{"compound": "(011)-oriented Ba3AlO5 surface", "space_group": "#62", "method": "r2SCAN meta-GGA", "valence band maximum below the vacuum level [eV]": 3.83}
{"compound": "Y2O3", "space_group": "R-3", "method": "HSE06 hybrid DFT", "computed minimum direct band gap [eV]": 5.72, "computed Eg (with SOC) [eV]": 5.70, "observed": "Y2O3 (Ia-3): band gap = 5.6 eV (approximate value), band gap = 5.6 eV (approximate)"}
{"compound": "HfMnGe", "space_group": "P-62m", "method": "r2SCAN meta-GGA", "density [g/cc]": 10.23, "energy relative to the most stable decomposition products [meV/atom]": -130, "energy of cohesion [eV/atom]": 5.12, "total DOS at the Fermi energy [per eV per atom]": 0.39}
{"compound": "NbGe", "space_group": "#198", "system": "B_i center", "method": "r2SCAN meta-GGA", "binding energy of a single interstitial B atom [eV]": -0.52, "relaxation volume of one B interstitial [Å^3]": 3.1, "change in the cell's net magnetic moment due to a single boron interstitial [μB]": 0.00}
{"compound": "NaFe3O5", "space_group": "#63", "system": "elements: metals", "method": "r2SCAN+U", "lowest formation energy of an AB + BA antisite defect pair [eV]": 1.45}
{"compound": "Ba2YCoO5", "space_group": "P21/c", "method": "r2SCAN+U", "ΔEf [eV/atom]": -2.79}
{"compound": "Li2Ba4Cd3P6", "space_group": "#63", "method": "r2SCAN meta-GGA", "shear modulus G [GPa]": 35, "Young's modulus of elasticity [GPa]": 84}
{"compound": "Mn2CrO5", "space_group": "#2", "method": "HSE06 hybrid DFT", "ΔEf [eV/atom]": -1.90}
{"compound": "ScPdZn", "space_group": "P-62m", "system": "(30-32) surface", "method": "r2SCAN meta-GGA", "specific surface energy [J/m²]": 1.34}
{"compound": "PbSc2S4", "space_group": "#62", "method": "r2SCAN+rVV10", "total magnetic moment per atom [μB/atom]": 0.00}
{"compound": "beta-zinc diphosphide", "space_group": "#14", "system": "C_i center", "method": "the study of a defect (r2SCAN, against HSE06's band edges)", "mid-gap defect formation energy in the most favourable chemical-potential limit [eV]": 3.02, "midgap interstitial formation energy E_form relative to the elemental phase [eV]": 3.02}
{"compound": "MgZn2Se2S", "space_group": "#36", "method": "r2SCAN+rVV10", "density [g/cc]": 4.24, "energy relative to the most stable decomposition products [meV/atom]": 39, "energy of cohesion [eV/atom]": 3.36}
{"compound": "(212)-oriented VNi2Ir surface", "space_group": "#123", "system": "NSP calculation", "method": "DFT (PBEsol)", "work function φ [eV]": 4.76}
{"compound": "ThTiGe3", "space_group": "#194", "method": "r2SCAN meta-GGA", "density [g/cc]": 8.35, "energy relative to the most stable decomposition products [meV/atom]": -16, "energy of cohesion [eV/atom]": 5.14, "total DOS at the Fermi energy [per eV per atom]": 0.53}
{"compound": "HfGe2O6", "space_group": "#15", "system": "V_O (q = 0) center", "method": "r2SCAN meta-GGA", "vacancy-induced change in total magnetic moment [μB]": 0.00}
{"compound": "CdZn2Te3", "space_group": "#9", "method": "DD-r2SCANH with spin-orbit coupling", "difference between the lowest direct and fundamental band gaps (E_dir − Eg) in DD-r2SCANH [eV]": 0.00}